Calculated properties

We ran r2SCAN on monolayer α-In$_2$Se$_3$-type Al$_2$S$_2$Se whose planes run S, Al, S, Al, Se from the bottom (AbBaC-stacked polar form on its own relaxed lattice, the reference polar form having its fourfold metal below) (remark: not checked against measurements) and found that its energy relative to the polar form is 4.48 meV per 5-atom cell.